Calculated properties

DFT (r2SCAN) predicts that the bcc W Σ13(510)[001] symmetric tilt GB with C solute (solute coverage of 1.3 nm⁻²) (remark: this method missed its lab check) has a segregation energy from its most stable site in bulk W (negative if bound) (most stable site) of -3.12 eV.